{"formula": "reaction Co(acac)* → Co* + acac* on Co(0001)", "case": "acac: acetylacetonate", "xc": "RPBE//rev-vdW-DF2", "remark": "this method puts whole depositions too far uphill", "ΔEr (each adsorbed species calculated separately) [eV]": 0.09}
{"formula": "otherwise uncovered (110) surface of GaAs", "case": "reaction AsH2* → AsH* + H* (decomposition of an adsorbed fragment; the group's H moves to a surface As atom that is three or more bonds from its site, and its As atom bonds to a surface As atom that is three or more bonds from its site) at two bonded surface atoms (Ga-AsH2 and As-H), 1.35 nm² supercell", "xc": "r2SCAN+rVV10", "remark": "not checked against measurements", "ΔE_rxn [eV]": 1.65, "best-site reaction energy to the product, among the sites sampled [eV]": 0.87}
{"formula": "amorphous phase of HfAl2O5", "case": "reaction Hf-O + HF → Hf-F + H-O of one molecule with one Hf-O bond, at one 2.07 Å bond picked for a low product, with the attacked Hf bonded to 7 O, and the leaving O to 2 Al and 1 Hf at angles of 103° and 104° to the bond", "xc": "rev-vdW-DF2 on r2SCAN+rVV10 geometries", "remark": "the same calculation in r2SCAN+rVV10 missed its lab check on reaction energies; a learned potential made the glass; other bonds change too; the search is unsure in glasses with a metal; the molecule splits at another bond first; the attacked bond doesn't fully break", "energy of the product minus that of the free molecule plus the empty glass [eV]": -1.03}
{"formula": "H-covered Si(001)-2×1, with one Ge atom just under the site", "case": "reaction BH3(g) + H* → BH2* + H2(g) (exchange with a surface group; the two bonds swap partners) at a surface Si atom, 2.36 nm² cell", "xc": "r2SCAN+rVV10", "remark": "not checked against measurements; other bonds change too", "net reaction energy including product desorption, from separated reactants to separated products [eV]": -0.16}